Computed values

| Formula | Symmetry | Method | Theoretical least direct gap [eV] | Theoretical band gap with spin-orbit coupling [eV] |
|---|---|---|---|---|
| RbZnScF6 | Imma, No. 74 | HSE06 | 7.01 | 6.96 |